Simulation summary

* RbKZn2Bi2 (space group No. 164): PBEsol elastic stiffness constant C44 9.99 GPa, Poisson's ratio from the Hill-averaged bulk and shear moduli 0.237, polycrystalline P-wave velocity 2.818 km s⁻¹, transverse wave speed c_T in a polycrystalline solid 1.653 km s⁻¹, elastic-constant Debye temperature T_D 168.4 K
* KIBr2 (space group R-3m): HSE06 elastic stiffness constant C44 5.02 GPa
* WMo8 (space group No. 139): EAM (force field) elastic stiffness constant C44 117.6 GPa, Poisson's ratio from the Hill-averaged bulk and shear moduli 0.300, polycrystalline P-wave velocity 6.296 km s⁻¹, transverse wave speed c_T in a polycrystalline solid 3.367 km s⁻¹, elastic-constant Debye temperature T_D 447.3 K
* GaIn6Sb2As5 (space group No. 160): PET-OMat-S (machine-learned potential) elastic stiffness constant C44 19.81 GPa, Poisson's ratio from the Hill-averaged bulk and shear moduli 0.292, empirical Vickers hardness estimate 3.261 GPa, polycrystalline P-wave velocity 3.722 km s⁻¹, transverse wave speed c_T in a polycrystalline solid 2.018 km s⁻¹, elastic-constant Debye temperature T_D 213.9 K